According to PBEsol, the (11-20) surface plane of Ce2NAs (R-3m, #166) (7.5 Å thick film) (remark: doubtful) has a density of states N(E) averaged over approximately E_F ± 0.2 eV of 2.970 states/eV per atom.
At the r2SCAN level, the (110) surface plane of rock-salt SnSe (Fm-3m, #225) (8.4 Å thick film) shows a mean nearest-neighbour (NN) spacing of 2.766 Å, a separation of the film's two opposite outermost atomic planes of 6.715 Å and a shortest interatomic contact of 2.765 Å.